Crystal; Space group; System; Functional; Remark; Surface formation energy [J m-2]
HfRb4O4(10-1) surface; P-1, no. 2; -; r2SCAN meta-GGA; -; 0.31
Ba3IrC3N3(11-20) surface; P63/m, no. 176; -; r2SCAN meta-GGA; -; 0.53
ZnAg2Br2Cl2(010) surface; Pmn21, no. 31; -; r2SCAN+rVV10; -; 0.25
Nb2Ti2SrO6(110) surface; P4/mmm, no. 123; -; r2SCAN meta-GGA; -; 1.41
NbO2I(100) surface; Pnma, no. 62; -; r2SCAN+D4; -; 0.10
HgWN2; P63/mmc; (10-14) surface; r2SCAN meta-GGA; perhaps lowered by a distortion; 0.50
Al8SiO14; Pmc21; (001) surface; r2SCAN+rVV10; may be polar; 1.64
Bi24O41As2(101) surface; P222, no. 16; -; r2SCAN meta-GGA; -; 0.60
AlFe2Sc6(101) surface; Immm, no. 71; -; r2SCAN meta-GGA; -; 1.51
ZnTi2N(010) surface; Cmcm, no. 63; -; r2SCAN+rVV10; -; 2.00
kappa-phase CoMo4Hf9(20-21) surface; -; spin-unpolarized; r2SCAN meta-GGA; -; 2.34
tetragonal silicon disulfide(310) surface; I-42d, no. 122; -; r2SCAN meta-GGA; -; 0.69
Ga2Zr4S(20-1) surface; C2/m, no. 12; -; r2SCAN meta-GGA; -; 1.57
Bi4Zn2Sr3(31-2) surface; C2/m, no. 12; -; r2SCAN+rVV10; -; 0.64
Sc2Sn2O7; P21/c; (101) surface; r2SCAN meta-GGA; -; 1.11
Mn2CuO6(10-12) surface; P-31m, no. 162; -; r2SCAN meta-GGA; -; 0.75
SnNbHf(001) surface; I4/mmm, no. 139; -; r2SCAN+rVV10; -; 1.45
In4Se; I4/m; (312) surface; r2SCAN+rVV10; -; 0.46
TaPt3; Pmmn; (011) surface; r2SCAN meta-GGA; -; 2.40
Ca3SnH2; Cmcm; (110) surface; r2SCAN meta-GGA; -; 0.69
alpha-arsenic telluride(100) surface; -; -; r2SCAN+D4; -; 0.18
Sc3Cu3Te8(01-12) surface; R-3m, no. 166; -; r2SCAN meta-GGA; -; 0.34
GaZnSr(10-13) surface; P63/mmc, no. 194; -; r2SCAN meta-GGA; -; 0.79
Bi3YSe6(11-20) surface; R-3, no. 148; -; r2SCAN+rVV10; -; 0.32